Simulation summary

Al5 As6 In1 [C222]
functional: PBEsol
static εr: 12.3